Calculated properties

| Formula | System | Method | Remark | ΔE‡ relative to the adsorbed reactants [eV] | ΔE$_{TS}$ (vs. separated reactants) [eV] | E$_{a}$,rev (from adsorbed products) [eV] | Overall energy barrier including desorption (largest rise from any state to a subsequent one) [eV] |
|---|---|---|---|---|---|---|---|
| α-cristobalite SiO$_{2}$(101) at a hydroxyl coverage of 4.9 nm⁻² (one OH per silanol Si) | reaction O-Ta(NMe2)4* + H2 → O-TaH(NMe2)3* + HNMe2 (co-reactant's ligand exchange; following O-H* + Ta(NMe2)5 → O-Ta(NMe2)4* + HNMe2; the grafted Ta is bonded to one O of the surface), 1.63 nm² cell | r2SCAN+rVV10 | this method missed its lab check on barriers | 0.90 | 0.84 | 1.07 | 1.08 |